Calculated properties

- Al8 Mo1 Ni1 Ta2 in P3m1: N12-SX calculated VBM–CBM gap 0.0 eV
- Ag2Cu7 in R-3: HSE06 calculated VBM–CBM gap 0.0 eV